Calculated properties

[r²SCAN] B₂CS (No. 122) (remark: signs depend on the cell's orientation): ions' part of the Pockels coefficient (r63) = -0.66 pm/V, ions' part of the Pockels coefficient (r41) = -0.61 pm/V
[HSE06+SOC] Ba₂CaIn₂O₆ (No. 139), free holes: Seebeck coefficient at 900 K (doping 1e+18 per cm³) = 670 μV/K, Seebeck coefficient at 900 K (doping 1e+19 per cm³) = 472 μV/K, Seebeck coefficient at 900 K (doping 1e+20 per cm³) = 277 μV/K, Seebeck coefficient at 900 K (doping 1e+21 per cm³) = 106 μV/K
[r²SCAN+rVV10] SrSnTe2 (R-3m) (remark: without LO-TO splitting): highest zone-center phonon = 137 cm⁻¹
[r²SCAN] Zr₃Si (No. 86), evaluated at temperature T = 600 K (remark: metallic, and in good metals electrons carry most of the heat; the lattice part leaves out scattering by electrons, so may be too high): lattice thermal conductivity (a) = 2.6 W/(m K), lattice thermal conductivity (b) = 2.6 W/(m K), lattice thermal conductivity (c) = 3.1 W/(m K)
[r²SCAN] MgAl₂TiO₆ (No. 146) (remark: signs depend on the cell's orientation): second-harmonic coefficient (d11) = 4.01 pm/V, second-harmonic coefficient (d33) = 3.35 pm/V, second-harmonic coefficient (d22) = -1.06 pm/V, second-harmonic coefficient (d31) = -0.23 pm/V
[HSE06+SOC] Ag₆GeO₄(SO₄) (No. 141): undoped Seebeck coefficient (a, 600 K) = -199 μV/K, undoped Seebeck coefficient (a, 900 K) = -190 μV/K, undoped Seebeck coefficient (c, 600 K) = -505 μV/K, undoped Seebeck coefficient (c, 900 K) = -396 μV/K
[r²SCAN+SOC] LiDyGe (No. 189), free holes (remark: The undoped crystal's own electrons and holes change the coefficient by 10 μV/K or more up to 10²⁰ per cm³ at 300 K, up to 10²⁰ at 600 K and up to 10²¹ at 900 K, and the second set's often at heavier doping and lower temperature too. Those values, of which some even have their sign reversed, hang on the overlap, and on giving electrons and holes the same relaxation time. r2SCAN can close a real gap. In the DFT code and without spin-orbit coupling, HSE06 gives these bands no gap): highest power factor over relaxation time (300 K) = 8.7 ×10¹⁰ W/(m K² s), highest power factor over relaxation time (600 K) = 19 ×10¹⁰ W/(m K² s), highest power factor over relaxation time (900 K) = 35 ×10¹⁰ W/(m K² s)
[HSE06+SOC] zinc tungstate (No. 15), CB electrons: Seebeck coefficient at 900 K (doping 1e+18 per cm³) = -786 μV/K, Seebeck coefficient at 900 K (doping 1e+19 per cm³) = -588 μV/K, Seebeck coefficient at 900 K (doping 1e+20 per cm³) = -390 μV/K, Seebeck coefficient at 900 K (doping 1e+21 per cm³) = -194 μV/K
[r²SCAN] Y₆UO₁₂ (No. 148), evaluated at temperature T = 300 K: cubic forces at classical thermal displacements percent of harmonic = 14, four phonon percent of heat carrying phonons scattering = 12, tunnelling percent of conductivity = 10
[r²SCAN+SOC] Mg₃Sn₂O₇ (No. 36), CB electrons: Seebeck coefficient at 600 K (doping 1e+18 per cm³) = -441 μV/K, Seebeck coefficient at 600 K (doping 1e+19 per cm³) = -248 μV/K, Seebeck coefficient at 600 K (doping 1e+20 per cm³) = -90 μV/K
[r²SCAN] AgPt₂Se₃ (No. 164): static dielectric constant = 29.2
[r²SCAN] BaMnSi₂S₆ (No. 15), evaluated at temperature T = 300 K: median free path (heat carriers) = 18 nm, median speed (heat carriers) = 2.3 km/s, median lifetime (heat carriers) = 7.3 ps
[HSE06+SOC] IrTaO₄ (No. 109), CB electrons: highest power factor over relaxation time (with a coefficient of at least 100 microvolt per K, 300 K) = 11 ×10¹⁰ W/(m K² s)
[r²SCAN+rVV10] CrH2C4PO4 (Cmce): rms displacement at 298 K (Cr, a) = 0.123 Å, rms displacement at 298 K (Cr, b) = 0.133 Å, rms displacement at 298 K (Cr, c) = 0.132 Å, rms displacement at 298 K (H, a) = 0.245 Å, rms displacement at 298 K (H, b) = 0.203 Å, rms displacement at 298 K (H, c) = 0.231 Å
[r²SCAN+U and HSE06] CrP₂O₇ (No. 4) (remark: signs depend on the cell's orientation): piezoelectric strain coefficient (d14) = -0.7 pC/N, piezoelectric strain coefficient (d16) = -4.1 pC/N, piezoelectric strain coefficient (d21) = 0.0 pC/N, piezoelectric strain coefficient (d22) = -3.0 pC/N, piezoelectric strain coefficient (d23) = 5.5 pC/N, piezoelectric strain coefficient (d25) = 2.3 pC/N
[GGA-PBEsol] MnNi₃ (No. 139): plasma energy (carriers by spin, majority) = 3.9 eV, states at Fermi level (carriers by spin, majority) = 0.64 per eV per atom, electron phonon coupling lambda (carriers by spin, majority) = 0.17, transport electron phonon coupling (carriers by spin, majority) = 0.18, plasma energy (carriers by spin, minority) = 2.1 eV, states at Fermi level (carriers by spin, minority) = 0.44 per eV per atom